## glassy Si₀.₇₁Al₀.₂₁Y₀.₀₈Ox
r2SCAN results
remark: a learned potential made the glass
formation energy per atom: -3.002 eV per atom

## glassy Hf₀.₄₁Al₀.₃₄Ti₀.₂₅Ox
r²SCAN with HSE06's shift results
remark: a learned potential made the glass
theoretical band gap energy by the Tauc method: 4.27 eV
n (λ = 633 nm): 2.065

## glassy Ta₀.₆₇W₀.₃₃Ox
r²SCAN with HSE06's shift results
remark: a learned potential made the glass
theoretical band gap energy by the Tauc method: 4.17 eV
n (λ = 633 nm): 2.035

## glassy Se₀.₃As₀.₂₉Sb₀.₂₂Te₀.₁₉
r²SCAN+rVV10 results
remark: a learned potential made the glass
mass per unit volume: 5.209 g/cc
elastic modulus (E): 19.4 GPa
mean coordination number ⟨r⟩: 2.59
mean bond length: 2.634 Å
formation energy per atom: -0.0185 eV per atom

## amorphous La47Si47Ta6 oxide
a learned potential results
density (d): 4.756 g/cc
number density: 67.79 atoms/nm³
average cation coordination number: 5.694

## glassy In₀.₄₉Sn₀.₃₉Zr₀.₁₂Ox
r²SCAN+rVV10 results
remark: a learned potential made the glass
mass per unit volume: 6.604 g/cc
elastic modulus (E): 118 GPa
average cation coordination number: 5.84
mean bond length: 2.119 Å
formation energy per atom: -2.00 eV per atom

## glassy Se₀.₇₁Si₀.₁₅S₀.₁₄
r²SCAN with HSE06's shift results
remark: a learned potential made the glass; this method failed a lab check: Tauc gap, between like materials
theoretical band gap energy by the Tauc method: 1.67 eV

## amorphous In79Zn11Al10 oxide
r2SCAN results
remark: a learned potential made the glass
static dielectric constant: 16.2

## glassy Al₀.₅Si₀.₃Zr₀.₂Ox
r²SCAN+rVV10 results
remark: a learned potential made the glass
mass per unit volume: 3.404 g/cc
elastic modulus (E): 109 GPa
average cation coordination number: 4.62
mean bond length: 1.841 Å
formation energy per atom: -3.19 eV per atom

## amorphous Si56Mg32Ba12 oxynitride with 46% N
r²SCAN with HSE06's shift results
remark: a learned potential made the glass
theoretical band gap energy by the Tauc method: 4.60 eV
n (λ = 633 nm): 1.803

## glassy hafnium lanthanum oxynitride (Hf₀.₉₁La₀.₀₉O₀.₇₈₂N₀.₇₈₂)
r²SCAN+rVV10 results
remark: a learned potential made the glass
mass per unit volume: 9.835 g/cc
elastic modulus (E): 158 GPa
average cation coordination number: 6.02
mean bond length: 2.182 Å
formation energy per atom: -2.69 eV per atom

## glassy Si₀.₄₄Te₀.₃₈Se₀.₁₈
r²SCAN+rVV10 results
remark: a learned potential made the glass
mass per unit volume: 3.891 g/cc
elastic modulus (E): 24.5 GPa
mean coordination number ⟨r⟩: 2.89
mean bond length: 2.440 Å
formation energy per atom: -0.0717 eV per atom

## amorphous N50Si50 at 2.738 g/cm³
r2SCAN results
remark: a learned potential made the glass
static dielectric constant: 9.18

## glassy Te₀.₄₈As₀.₃Ge₀.₁₁Si₀.₁₁
r²SCAN with HSE06's shift results
remark: a learned potential made the glass; this method failed a lab check: Tauc gap, between like materials
theoretical band gap energy by the Tauc method: 0.781 eV

## amorphous Zn66Sn25Al9 oxide
r2SCAN results
remark: a learned potential made the glass
static dielectric constant: 12.9

## glassy silicon zirconium magnesium oxynitride (Si₀.₇Zr₀.₁₆Mg₀.₁₄O₀.₄₂₉N₀.₉₅₄)
r²SCAN with HSE06's shift results
remark: a learned potential made the glass
theoretical band gap energy by the Tauc method: 3.58 eV
n (λ = 633 nm): 2.007